First-principles data

compound, symmetry, theory, result
tetragonal CsNa₂Pu₂Br₇, I4/mmm, HSE06, calculated E_gap 1.0 eV
monoclinic YCoZn, C2/m, r2SCAN, main component Vzz of the EFG tensor at Y 3.11 ×10²¹ V/m²; electric field gradient asymmetry η at the yttrium nucleus 0.76; main component Vzz of the EFG tensor at Co 3.73 ×10²¹ V/m²; electric field gradient asymmetry η at the cobalt nucleus 0.24; absolute value of eQV_zz/h at the cobalt nucleus 37.9 MHz; frequency of the uppermost Co NQR line 8.06 MHz
orthorhombic RbLi₂TaSe₄, Ama2, r2SCAN+rVV10, electron occupation of the 4p subshell per rubidium atom 6.0; barycentre of the filled part of the Rb 4p band referenced to the valence band edge Ev -10.59 eV; electron occupation of the 5d subshell per tantalum atom 3.8; electron occupation of the 4p subshell per selenium atom 4.8; barycentre of the filled part of the Se 4p band referenced to the valence band edge Ev -1.80 eV
tetragonal ScCoIrB₂, I4̄m2, r2SCAN, volume 11 Å3/atom
orthorhombic Sr₂GeO₄, Fddd, r2SCAN shifted to the HSE06 gap, "energy at which direct absorption first reaches 1 per micrometre 5.48 eV; calculated absorption edge offset above Eg 0.25 eV; energy at which direct absorption first reaches 10 per micrometre 6.29 eV; linear absorption coefficient (direct transitions, 589 nm) 0.00 per μm; η_max of an ideal 0.5 μm thick solar cell (direct transitions only) 0.0 %"
Cs8I5Br3, R-3m, r2SCAN+rVV10, electron occupation of the 5p subshell per cesium atom 6.0; barycentre of the filled part of the Cs 5p band referenced to the valence band edge Ev -6.78 eV; electron occupation of the 5p subshell per iodine atom 5.8; barycentre of the filled part of the I 5p band referenced to the valence band edge Ev -0.29 eV; electron occupation of the 4p subshell per bromine atom 5.8; barycentre of the filled part of the Br 4p band referenced to the valence band edge Ev -0.77 eV
K8P2Po, Immm, HSE06, calculated E_gap 1.0 eV
Mn2Pt5Ge, Pbam, r2SCAN, mean Bader basin volume V_Bader of Mn 9.7 Å^3; mean Bader basin volume V_Bader of Pt 17.7 Å^3; mean Bader basin volume V_Bader of Ge 11.9 Å^3